Simulation summary

formula; symmetry; theory; result
HfRhPt4; C2/m; r²SCAN; "5d-projected local density of states at the Fermi level per eV per hafnium atom 0.20; 4d-projected local density of states at the Fermi level per eV per rhodium atom 1.49; 5d-projected local density of states at the Fermi level per eV per platinum atom 0.58"
NaCu3V4O12; Im-3; r²SCAN; "3d-projected local density of states at the Fermi level per eV per copper atom 0.27; 3d-projected local density of states at the Fermi level per eV per vanadium atom 0.76; 2p-projected local density of states at the Fermi level per eV per oxygen atom 0.068"
Hf2Cu3; I4/mmm; r²SCAN; "5d-projected local density of states at the Fermi level per eV per hafnium atom 0.85; 3d-projected local density of states at the Fermi level per eV per copper atom 0.097"
Y3Zn7Ga4; C2/m; r²SCAN; "4d-projected local density of states at the Fermi level per eV per yttrium atom 0.59; 3d-projected local density of states at the Fermi level per eV per zinc atom 0.010; 4s-projected local density of states at the Fermi level per eV per gallium atom 0.023; 4p-projected local density of states at the Fermi level per eV per gallium atom 0.21"
Sc4Pd3Zn2; C2/m; r²SCAN; "3d-projected local density of states at the Fermi level per eV per scandium atom 0.75; 4d-projected local density of states at the Fermi level per eV per palladium atom 0.12; 3d-projected local density of states at the Fermi level per eV per zinc atom 0.009"
Mg2AuIn8; P4/mmm; r²SCAN; "5d-projected local density of states at the Fermi level per eV per gold atom 0.097; 5s-projected local density of states at the Fermi level per eV per indium atom 0.14; 5p-projected local density of states at the Fermi level per eV per indium atom 0.34"
TaV3Te8; P-6m2; r2SCAN+rVV10; "5d-projected local density of states at the Fermi level per eV per tantalum atom 0.93; 3d-projected local density of states at the Fermi level per eV per vanadium atom 0.45; 5s-projected local density of states at the Fermi level per eV per tellurium atom 0.005; 5p-projected local density of states at the Fermi level per eV per tellurium atom 0.14"
Nb4C3S; P63/mmc; r²SCAN; "4d-projected local density of states at the Fermi level per eV per niobium atom 0.53; 2p-projected local density of states at the Fermi level per eV per carbon atom 0.097; 3p-projected local density of states at the Fermi level per eV per sulfur atom 0.18"
Sr2Pd3Au; R-3m; r²SCAN; "4d-projected local density of states at the Fermi level per eV per strontium atom 0.36; 4d-projected local density of states at the Fermi level per eV per palladium atom 0.20; 5d-projected local density of states at the Fermi level per eV per gold atom 0.080"
TlCu3Te3; R-3; r2SCAN+rVV10; "6s-projected local density of states at the Fermi level per eV per thallium atom 0.12; 6p-projected local density of states at the Fermi level per eV per thallium atom 0.13; 3d-projected local density of states at the Fermi level per eV per copper atom 0.39; 5s-projected local density of states at the Fermi level per eV per tellurium atom 0.010; 5p-projected local density of states at the Fermi level per eV per tellurium atom 0.94"
ScFeCo2; R-3m; r²SCAN; "3d-projected local density of states at the Fermi level per eV per scandium atom 0.40; 3d-projected local density of states at the Fermi level per eV per iron atom 0.37; 3d-projected local density of states at the Fermi level per eV per cobalt atom 0.73"
ScPS; Pnma; r²SCAN; "3d-projected local density of states at the Fermi level per eV per scandium atom 0.036; 3p-projected local density of states at the Fermi level per eV per phosphorus atom 0.041; 3p-projected local density of states at the Fermi level per eV per sulfur atom 0.035"
Sr3Ga3Al; C2/m; r²SCAN; "4d-projected local density of states at the Fermi level per eV per strontium atom 0.40; 4s-projected local density of states at the Fermi level per eV per gallium atom 0.020; 4p-projected local density of states at the Fermi level per eV per gallium atom 0.58; 3p-projected local density of states at the Fermi level per eV per aluminum atom 0.22"
YMnS3; Pnma; r²SCAN; "4d-projected local density of states at the Fermi level per eV per yttrium atom 0.053; 3d-projected local density of states at the Fermi level per eV per manganese atom 0.21; 3p-projected local density of states at the Fermi level per eV per sulfur atom 0.15"
Zr3Mn6P5; Pmmn; r²SCAN; "4d-projected local density of states at the Fermi level per eV per zirconium atom 0.60; 3d-projected local density of states at the Fermi level per eV per manganese atom 0.68; 3p-projected local density of states at the Fermi level per eV per phosphorus atom 0.11"
La3InGe2; Immm; r²SCAN; "5d-projected local density of states at the Fermi level per eV per lanthanum atom 0.92; 4f-projected local density of states at the Fermi level per eV per lanthanum atom 0.080; 5s-projected local density of states at the Fermi level per eV per indium atom 0.14; 5p-projected local density of states at the Fermi level per eV per indium atom 0.32; 4s-projected local density of states at the Fermi level per eV per germanium atom 0.019; 4p-projected local density of states at the Fermi level per eV per germanium atom 0.29"
TiRu4Al3; I4/mmm; r²SCAN; "3d-projected local density of states at the Fermi level per eV per titanium atom 0.28; 4d-projected local density of states at the Fermi level per eV per ruthenium atom 1.21; 3p-projected local density of states at the Fermi level per eV per aluminum atom 0.24"
ZrRh2In2; P-3m1; r²SCAN; "4d-projected local density of states at the Fermi level per eV per zirconium atom 0.74; 4d-projected local density of states at the Fermi level per eV per rhodium atom 0.52; 5s-projected local density of states at the Fermi level per eV per indium atom 0.070; 5p-projected local density of states at the Fermi level per eV per indium atom 0.54"
Gd5Ga3; P4/ncc; r²SCAN; "5d-projected local density of states at the Fermi level per eV per gadolinium atom 0.80; 4f-projected local density of states at the Fermi level per eV per gadolinium atom 0.026; 4s-projected local density of states at the Fermi level per eV per gallium atom 0.013; 4p-projected local density of states at the Fermi level per eV per gallium atom 0.39"
Ca3Ag4Al4; I-43m; r²SCAN; "3d-projected local density of states at the Fermi level per eV per calcium atom 0.89; 4d-projected local density of states at the Fermi level per eV per silver atom 0.064; 3p-projected local density of states at the Fermi level per eV per aluminum atom 0.61"
Fe2Ni5Ir2; C2/m; r²SCAN; "3d-projected local density of states at the Fermi level per eV per iron atom 0.56; 3d-projected local density of states at the Fermi level per eV per nickel atom 0.94; 5d-projected local density of states at the Fermi level per eV per iridium atom 0.71"
La2Pt3AuZn4; P-4m2; r²SCAN; "5d-projected local density of states at the Fermi level per eV per lanthanum atom 0.90; 4f-projected local density of states at the Fermi level per eV per lanthanum atom 0.12; 5d-projected local density of states at the Fermi level per eV per platinum atom 0.25; 5d-projected local density of states at the Fermi level per eV per gold atom 0.11; 3d-projected local density of states at the Fermi level per eV per zinc atom 0.010"
Mg2Rh5SnP2; P4/mbm; r²SCAN; "4d-projected local density of states at the Fermi level per eV per rhodium atom 0.41; 5s-projected local density of states at the Fermi level per eV per tin atom 0.038; 5p-projected local density of states at the Fermi level per eV per tin atom 0.25; 3p-projected local density of states at the Fermi level per eV per phosphorus atom 0.23"
Y6Ge2PTe3; C2/m; r2SCAN+rVV10; "4d-projected local density of states at the Fermi level per eV per yttrium atom 0.32; 4s-projected local density of states at the Fermi level per eV per germanium atom 0.001; 4p-projected local density of states at the Fermi level per eV per germanium atom 0.077; 3p-projected local density of states at the Fermi level per eV per phosphorus atom 0.036; 5s-projected local density of states at the Fermi level per eV per tellurium atom 0.001; 5p-projected local density of states at the Fermi level per eV per tellurium atom 0.048"
TiPdP; Pnma; r²SCAN; "3d-projected local density of states at the Fermi level per eV per titanium atom 1.03; 4d-projected local density of states at the Fermi level per eV per palladium atom 0.17; 3p-projected local density of states at the Fermi level per eV per phosphorus atom 0.090"
YPd15Sn4; P4/mmm; r²SCAN; "4d-projected local density of states at the Fermi level per eV per yttrium atom 0.15; 4d-projected local density of states at the Fermi level per eV per palladium atom 0.090; 5s-projected local density of states at the Fermi level per eV per tin atom 0.012; 5p-projected local density of states at the Fermi level per eV per tin atom 0.12"
TbFe4Al9Si6; P42/nmc; r²SCAN; "5d-projected local density of states at the Fermi level per eV per terbium atom 0.069; 3d-projected local density of states at the Fermi level per eV per iron atom 0.097; 3p-projected local density of states at the Fermi level per eV per aluminum atom 0.016; 3p-projected local density of states at the Fermi level per eV per silicon atom 0.034"
Ti4MnBi2; I4/mcm; r²SCAN; "3d-projected local density of states at the Fermi level per eV per titanium atom 0.48; 3d-projected local density of states at the Fermi level per eV per manganese atom 0.47; 6s-projected local density of states at the Fermi level per eV per bismuth atom 0.007; 6p-projected local density of states at the Fermi level per eV per bismuth atom 0.072"
KTlAgCl4; Cmcm; r2SCAN+rVV10; "6s-projected local density of states at the Fermi level per eV per thallium atom 0.098; 6p-projected local density of states at the Fermi level per eV per thallium atom 0.033; 4d-projected local density of states at the Fermi level per eV per silver atom 0.75; 3p-projected local density of states at the Fermi level per eV per chlorine atom 0.39"
CuTaTe2; P21/m; r²SCAN; "3d-projected local density of states at the Fermi level per eV per copper atom 0.095; 5d-projected local density of states at the Fermi level per eV per tantalum atom 0.67; 5s-projected local density of states at the Fermi level per eV per tellurium atom 0.008; 5p-projected local density of states at the Fermi level per eV per tellurium atom 0.19"
ordered Ba1.5Ca0.5Sb; Immm; r2SCAN+rVV10; "5d-projected local density of states at the Fermi level per eV per barium atom 0.51; 3d-projected local density of states at the Fermi level per eV per calcium atom 0.25; 5s-projected local density of states at the Fermi level per eV per antimony atom 0.004; 5p-projected local density of states at the Fermi level per eV per antimony atom 0.086"
Y2Ni2Pt; Immm; r²SCAN; "4d-projected local density of states at the Fermi level per eV per yttrium atom 0.82; 3d-projected local density of states at the Fermi level per eV per nickel atom 0.82; 5d-projected local density of states at the Fermi level per eV per platinum atom 0.55"